La<sub>2</sub>Pd<sub>2</sub>GeAs (No. 187) / vdW-DF3-opt2 (remark: doubtful: it includes the strain energy of another functional's geometry) / formation energy: -1.10 eV per atom
Re<sub>3</sub>Ga (No. 225) / PET-OMat-S (machine-learned potential) (remark: without LO-TO splitting) / highest zone-center phonon: 194 cm⁻¹
SnGe<sub>3</sub>SeTe<sub>3</sub> (No. 6), -1.5% equibiaxial strain in (001) / r²SCAN+rVV10+SOC / volume: 27.6 Å³ per atom
GeSi<sub>3</sub> (No. 51), [100] axis strained by +2%, remaining dimensions unchanged / DFT (LDA) / energy relative to the unstrained cell: 4.415 meV/atom / uniaxial stress, positive in tension: 3.446 GPa
PdSnIn<sub>2</sub> (No. 65) / DFT (PBEsol) (remark: without LO-TO splitting) / highest zone-center phonon: 181 cm⁻¹
Ba<sub>2</sub>Ag<sub>2</sub>SeTeF<sub>2</sub> (No. 99), biaxially strained by +3% in the (100) plane, cell otherwise fixed / r²SCAN+D3(BJ)-ATM / calculated band gap: 1.59 eV
Pb<sub>7</sub>Ge<sub>9</sub> (No. 156) / HISS+SOC / density of states within about 0.4 eV of the Fermi level: 0.165 states/eV per atom
AgAlSiSe4 (I-4) / DFT (PBEsol) / elastic constant C13: 32.54 GPa / elastic constant C33: 56.07 GPa / elastic constant C44: 29.63 GPa / Poisson's ratio (Hill average): 0.270 / longitudinal speed of sound in a polycrystal: 3.715 km/s / transverse speed of sound in a polycrystal: 2.085 km/s